First-principles data

[B3LYP-D4/C-PCM] the second intermediate in the aqueous cleavage of the Si-O bond of Si(OH)F2-OSiH3 (a cluster model of SiO2) by water (helped by H2SO4), 3 further explicit waters, etchant at 1 mol/L, its parts already together, associative path; at this point: adduct: Si-O distance (bond to the leaving group) = 1.938 Å